{"formula": "antimony(III) telluride (Sb₂Te₃)", "case": "ultrathin sheet, +1% biaxial strain in its plane", "xc": "HSE06@PBE", "remark": "doubtful: the step to a band edge, which was taken from another method's bands, may not hold here", "theoretical band gap [eV]": 1.01}